DFT results

Task: estimate the HSE06@PBE result for Na3As-type Na$_{3}$Sb.
Answer: calculated smallest direct gap 1.020 eV
Experimentally, it has a band gap of 1.1 eV (hexagonal, n-type photocathode).

Task: estimate the PBEsol result for the (10-10) surface of HfTi2N3 (space group P-3m1) (10.6 Å film).
Answer: work function φ 4.07 eV

Q: What does PET-OMat-S (machine-learned potential) give for Co replacing Fe (Co$_\text{Fe}$) (13-fold site) in orthorhombic Fe$_{3}$C (space group Pnma) (1 in 24)?
A: The substitution energy E$_{sub}$ is 0.02 eV.

Q: What does PBEsol give for rhombohedral Sc$_{3}$BiO$_{6}$ (space group R3)?
A: The lattice parameter a is 5.499 Å, the length of lattice vector c is 14.35 Å, the calculated density is 5.830 g/cm³, the mean nearest-neighbour (NN) spacing is 2.092 Å and the average distance between Sc and its 6 nearest neighbours is 2.127 Å.

Q: What does r²SCAN+D3(BJ) give for a sheet of InTe (space group P63/mmc) (2 layers)?
A: The CBM effective mass is 0.32 m₀.

Q: What does PET-OMat-S (machine-learned potential) give for tetragonal CaNi$_{2}$Si$_{2}$(100) (space group I4/mmm) (4.0 Å film)?
A: The surface energy per unit area is 1.28 J m⁻².

Q: What does PBE+D3(BJ) give for a sheet of rhombohedral InGaSe$_{2}$ (space group R3m) (1 layer)?
A: The enthalpy of formation is -0.44 eV per atom.

Q: What does HSE06 give for Al substituting for Cd (site 2 of 2) in Cd2MgZnTe4 (space group I-4) (1 in 8) (remark: doubtful)?
A: The net spin magnetic moment per cell is 1 Bohr magnetons.

Q: What does PBEsol give for orthorhombic Al$_{2}$O$_{3}$ (space group Pbcn)?
A: The calculated density is 4.044 g/cm³, the mean nearest-neighbour (NN) spacing is 1.865 Å, the lattice parameter a is 7.030 Å, the unit-cell parameter b is 4.813 Å, the length of lattice vector c is 4.949 Å and the average distance between Al and its 6 nearest neighbours is 1.930 Å.
Measurements on Al2O3 (phase not stated) find a density of 3.96 g/cm³ (298 K, fiber).

Q: What does HSE06 give for the (010) surface of SiGe (space group Imm2) (6.5 Å film, hydrogen-capped)?
A: The calculated energy band gap is 1.46 eV.
When Si0.5Ge0.5 (alloy, amorphous) is measured, the optical gap is 1.43 eV (film, hydrogenated a-Si,Ge:H, about 50 at.% Ge, magnetron sputtered, Tauc plot).

Q: What does PBE give for cubic SnPb$_{3}$S$_{4}$ (space group Pm$\bar{3}$m)?
A: The calculated density is 6.763 g/cm³, the mean nearest-neighbour (NN) spacing is 2.987 Å, the lattice parameter a is 5.974 Å, the average distance between Pb and its 6 nearest neighbours is 2.987 Å and the average distance between Sn and its 6 nearest neighbours is 2.987 Å.

Q: What does PET-OMat-S (machine-learned potential) give for tetragonal Sr$_{4}$H$_{4}$Br$_{3}$Cl (space group I4mm)?
A: The B$_{0}$ is 30 GPa.